Calculated properties

B3LYP-D4/C-PCM run on first transition state in the aqueous cleavage of the Si-N bond of Si(OPO(OH)2)(OH)2-NHSiH3 (a cluster model of nitride in phosphoric acid) by HF, 3 further explicit waters, etchant at 1 mol/L, associative path; at this point: Si-F forms finished: r(Si–N_leaving) = 1.834 Å, magnitude of the imaginary vibrational frequency = 151 cm-1, incipient Si–F bond length = 2.414 Å, ∠(forming bond, bond to LG) = 173 degrees